DFT results

When cubic Sr3CaO4 (Pm-3m) is calculated with r2SCAN+rVV10, the atomic volume is 16 Å³/atom.